Calculated properties

| crystal | symmetry | case | theory | remark | result |
|---|---|---|---|---|---|
| Cu | #225 | C atoms randomly occupying interstitial sites, mean over directions with stationary atoms, 5.8 defects for every 100 sites of the host lattice | r2SCAN + Kubo-Greenwood on PBEsol geometries | not checked against measurements | ρ_res 45.5 μΩ-cm; specific residual resistivity of the defects ρ0/c 7.9 μΩ cm per % of sites |
| SiO2(101) (α-cristobalite, 4.9 single silanols/nm²) | - | band of the bend of CH bonded to two C (mixed with the motion of the slab's own bonds; the 7th highest in wavenumber of 7 such; one mode per cell) at the reacting site after the step O-H* + SiPh(OMe)3 → O-SiPh(OMe)2* + MeOH, 1.6 nm² surface cell | rev-vdW-DF2 | not checked against measurements; the product may have lower forms; less sure, as it couples to atoms that were held | infrared intensity I⊥ (per cell, field perpendicular to the surface plane) 2.7 km/mol |
| (0001)-oriented β-Si3N4 with surface concentrations of 6.0 × 10¹⁴ NH2/cm² and 6.0 × 10¹⁴ NH/cm² | - | N atom (in C6H19HfN4; bonded to H, N and Hf; accepting an H bond from N) of the adsorbed product of the step N-Hf(NEtMe)3* + N2H4 → N-Hf(NEtMe)2(NHNH2)* + HNEtMe (earlier: Hf(NEtMe)4 binds at N-H and loses NEtMe as HNEtMe), areal coverage of 0.67 per square nanometer | PBEsol ΔSCF on r2SCAN+rVV10 geometries | not checked against measurements; the product may have lower forms | N 1s core-level shift (CLS) from the line of N with bonds to 2 H and to N in gas-phase N2H4 -3.81 eV |
| gas-phase abstraction Co(tmeda)Cl2 + CH3 → Co(tmeda)Cl + CH3Cl | - | tmeda: tetramethylethylenediamine | ωB97X-D3(BJ) | - | length of the reacting Co–Cl bond in the first reactant 2.21 Å; MBO(Co–Cl) for the reacting bond in the first reactant 0.85; Hirshfeld stockholder charge of the first reactant's cobalt atom 0.26 e |